Simulation summary

Al1 B2 Bi1 O6 in C2, No. 5
functional: LDA
remark: doubtful: it includes the strain energy of another functional's geometry
mixing energy relative to BiB₃O₆ and BiAl₃O₆ in the C2 structure: -7.925 meV per atom